Calculated properties

r²SCAN run on Mg₃Ag₇Ga₂ [I4/mmm] finished: states at the Fermi level per eV per atom of its element (Ag 4d) = 0.039, states at the Fermi level per eV per atom of its element (Ga 4s) = 0.073, states at the Fermi level per eV per atom of its element (Ga 4p) = 0.54
r²SCAN run on LaMnRhP₂ [I-4m2] finished: states at the Fermi level per eV per atom of its element (La 5d) = 0.46, states at the Fermi level per eV per atom of its element (La 4f) = 0.12, states at the Fermi level per eV per atom of its element (Mn 3d) = 0.55, states at the Fermi level per eV per atom of its element (Rh 4d) = 0.74, states at the Fermi level per eV per atom of its element (P 3p) = 0.35